{"compound": "thermal atomic layer deposition of Rh on Rh(111) using Rh(CH2CHCH2)(CO)2, CH3CH2I and H2, pulsed in that order", "system": "doses: 10 Pa for 2 s then 100 Pa for 10 s then 100 Pa for 10 s, with 5 s purges", "method": "a mean-field microkinetic model on RPBE//rev-vdW-DF2 (worse than guessing on published processes)", "remark": "this model missed its lab check; the model has no sink for the precursor's carbon, so any that stays limits growth; unlimited, CVD-like growth from an endless supply of gas, with solid C favoured", "net number of Rh atoms deposited per unit area per cycle at 300 °C [atoms/nm²]": 67, "net number of Rh atoms deposited per unit area per cycle at 400 °C [atoms/nm²]": 360}
{"compound": "thermal ALD of RhSi on Si-terminated MnP-type RhSi(011) (axes b < a < c) from RhF6, then SiHCl3, then H2", "system": "doses: 10 Pa for 2 s then 100 Pa for 10 s then 100 Pa for 10 s, with 5 s purges", "method": "a mean-field microkinetic model on RPBE//rev-vdW-DF2 (worse than guessing on published processes)", "remark": "this model missed its lab check; saturation is unsure, as dense layers rebuild the surface; etching; that may be false, as this functional puts deposition too far uphill; the amount may depend on the film's assumed reach; etching may be this functional's error", "net number of Rh atoms deposited per unit area per cycle at 400 °C [atoms/nm²]": -7.5, "net number of Si atoms deposited per unit area per cycle at 400 °C [atoms/nm²]": -7.5}